Computed values

HSE predicts that Pb6SiO8 in F-43m, #216 (on the lattice of Sn6SiO8) has a calculated minimum direct band gap of 3.184 eV.

GGA-PBEsol predicts that Mg4Au8Al3Si in Pm-3m, #221 (remark: without LO-TO splitting) has a highest Γ-point phonon frequency of 290 1/cm.

LDA gives CS2 in Cmce (remark: doubtful: it relaxed to a cell whose proportions differ from the given one's by over 8%) a reciprocal of the direction-averaged inverse hole effective mass of 0.884 m0.

r²SCAN predicts that CuCd2GaS4 in Pmn2_1, #31 (on the lattice of CuCd2GaSe4) has a mean nearest-neighbour distance of 2.433 Å and a mean bond length between the S site and its 4 nearest neighbours of 2.546 Å.

r²SCAN gives WAu4 in I4/m, #87 (-1% uniaxial strain along [100]) a volume per atom of 17.0 Å3/atom.

GGA-PBEsol gives KReF6 in Fm-3m, #225 (+1% uniaxial strain along [110]) (remark: doubtful: the average over energy may be far from the value at the Fermi level itself, and can even change the other way) a D(E) averaged from about 0.2 eV below to about 0.2 eV above E_F of 1.018 states/eV per atom.

PET-OMat-S (machine-learned potential) gives Sc2In3Ga2N7 in I4mm, #107 (at 6 GPa) a volume per atom of 11.4 Å3/atom.

SevenNet-0 (machine-learned potential) predicts that Tl2Li2SeTe in P4mm, #99 has a bulk modulus K of 28 GPa.